First-principles data

1. a-InGaZnO (In:Ga:Zn = 1:3:2), H atom (of a hydroxyl; nearest O at 0.967 and 2.35 Å; its O has Zn at 2.03 Å (which has 5 O), In at 2.11 Å (6 O), Zn at 2.23 Å (6 O)) at interstitial H (charge +1; as a hydroxyl; nearest metals Zn at 2.4 Å, In at 2.4 Å, Zn at 2.5 Å, Zn at 2.7 Å and Zn at 2.7 Å): DFT-r2SCAN (remark: such values missed their lab check, which had only other elements; a learned potential made the glass) ²H quadrupole coupling C_Q (eQV_zz/h) 0.297 MHz, quadrupole asymmetry parameter η 0.05
2. amorphous InZnO_x (In/Zn = 1/3), H atom (neighbours Zn at 1.62 Å (which has 4 O), In at 1.96 Å (5 O); nearest O at 2.60 and 2.70 Å; H at 2.18 Å) at an O vacancy holding two H (charge 0; as two H on metals; the missing O was bonded to 1 In and 3 Zn; nearest metals Zn at 2.1 Å, Zn at 2.1 Å, Zn at 2.3 Å, In at 2.3 Å and Zn at 3.2 Å): DFT-r2SCAN (remark: such values missed their lab check, which had only other elements; a learned potential made the glass) ²H quadrupole coupling C_Q (eQV_zz/h) 0.059 MHz, quadrupole asymmetry parameter η 0.47
3. amorphous InGaZnO4 of low density (4.75 g/cm³), H atom (neighbours Ga at 1.71 Å (which has 4 O), In at 2.03 Å (5 O), In at 2.40 Å (5 O); nearest O at 2.49 and 2.50 Å) at interstitial H (charge -1; as H on metal; nearest metals Ga at 1.7 Å, In at 2.0 Å, In at 2.4 Å, In at 3.2 Å and Ga at 3.4 Å): DFT-r2SCAN (remark: such values missed their lab check, which had only other elements; a learned potential made the glass; usually not the lowest form at this charge) ²H quadrupole coupling C_Q (eQV_zz/h) 0.045 MHz, quadrupole asymmetry parameter η 0.65
4. amorphous In-Ga-Zn oxide (In:Ga:Zn = 10:1:1), H atom (neighbours In at 1.78 Å (which has 5 O), In at 1.98 Å (5 O); nearest O at 2.61 and 2.65 Å) at interstitial H (charge -1; as H on metal; nearest metals In at 1.8 Å, In at 2.0 Å, Ga at 3.2 Å, In at 3.3 Å and Zn at 3.5 Å): DFT-r2SCAN (remark: such values missed their lab check, which had only other elements; a learned potential made the glass; usually not the lowest form at this charge) ²H quadrupole coupling C_Q (eQV_zz/h) 0.070 MHz, quadrupole asymmetry parameter η 0.19
5. amorphous InZnO_x (In/Zn = 1/5), H atom (of a hydroxyl; nearest O at 0.967 and 2.44 Å; its O has Zn at 1.96 Å (which has 4 O), Zn at 1.97 Å (4 O)) at interstitial H (charge -1; as a hydroxyl; nearest metals Zn at 2.4 Å, Zn at 2.4 Å, Zn at 2.6 Å, Zn at 2.8 Å and Zn at 2.9 Å): LAK on r²SCAN geometries (remark: such values missed their lab check, which had only other elements; a learned potential made the glass; it may ionize in a larger cell; metals trap two of the electrons, and in HSE06 such forms are almost never as stable as charge +1; includes a lasting rearrangement of the glass) ²H quadrupole coupling C_Q (eQV_zz/h) 0.301 MHz, quadrupole asymmetry parameter η 0.03
6. a-InGaZnO (In:Ga:Zn = 1:1:4), H atom (of a hydroxyl; nearest O at 0.974 and 2.07 Å; its O has Zn at 2.01 Å (which has 4 O), Zn at 2.09 Å (5 O), In at 2.21 Å (6 O)) at interstitial H (charge +1; as a hydroxyl; nearest metals Zn at 2.3 Å, Zn at 2.5 Å, Zn at 2.5 Å, In at 2.6 Å and Ga at 2.7 Å): HSE06 on r²SCAN geometries (remark: such values missed their lab check, which had only other elements; a learned potential made the glass) ²H quadrupole coupling C_Q (eQV_zz/h) 0.273 MHz, quadrupole asymmetry parameter η 0.02
7. amorphous In-Ga-Zn oxide (In:Ga:Zn = 3:1:2), H atom (neighbours Zn at 1.71 Å (which has 3 O), In at 2.07 Å (5 O); nearest O at 2.64 and 2.65 Å) at an O vacancy holding one H (charge +1; as H on metal; the missing O was bonded to 2 In, 1 Ga and 1 Zn; nearest metals Zn at 2.0 Å, In at 2.1 Å, Ga at 2.3 Å, In at 2.5 Å and Zn at 3.2 Å): LAK on r²SCAN geometries (remark: such values missed their lab check, which had only other elements; a learned potential made the glass) ²H quadrupole coupling C_Q (eQV_zz/h) 0.033 MHz, quadrupole asymmetry parameter η 0.68
8. amorphous InGaO_x (In/Ga = 1/5), H atom (neighbours Ga at 1.53 Å (which has 4 O); nearest O at 2.53 and 2.62 Å; H at 2.09 Å) at an O vacancy holding two H (charge 0; as two H on metals; the missing O was bonded to 3 Ga; nearest metals Ga at 2.0 Å, Ga at 2.0 Å, Ga at 2.5 Å, Ga at 3.2 Å and Ga at 3.6 Å): DFT-r2SCAN (remark: such values missed their lab check, which had only other elements; a learned potential made the glass) ²H quadrupole coupling C_Q (eQV_zz/h) 0.088 MHz, quadrupole asymmetry parameter η 0.08